clean W(110) vs. a-Si3N4 bearing 4.3 NH2/nm² and 4.3 NH/nm², initial uptake of bis(cyclopentadienyl)dimethylhafnium after the inhibitor bis(dimethylamino)dimethylsilane (100 Pa; a full layer wherever it stays), precursor partial pressure 10 Pa by transition-state theory on r2SCAN+rVV10 (no better than guessing on published processes) (remark: this method missed its lab check on sticking probabilities; first steps on ideal surfaces, not a film's selectivity; one patch of a glass that a learned potential made; the limits are for a further step that takes 1 s or no time; the slab has a lower form; this approach missed its lab check on selectivity; uptake on W(110) is rough) => lower limit of the common logarithm of the W(110)-to-Si3N4 uptake-rate ratio at 150 °C -20.4, lower limit of the common logarithm of the W(110)-to-Si3N4 uptake-rate ratio at 250 °C -19.0, lower limit of the common logarithm of the W(110)-to-Si3N4 uptake-rate ratio at 350 °C -18.1, upper end of the range of log10(rate on W(110) / rate on Si3N4) for uptake at 150 °C -14.1, upper end of the range of log10(rate on W(110) / rate on Si3N4) for uptake at 250 °C -11.6, upper end of the range of log10(rate on W(110) / rate on Si3N4) for uptake at 350 °C -9.8